ωB97X-D3(BJ) run on gaseous Cu(acac)(thf)⁻, doublet, in loosely held pieces, anion of: (acetylacetonato)(tetrahydrofuran)copper (remark: the ion is at best metastable) finished: shortest Cu–O distance = 2.126 Å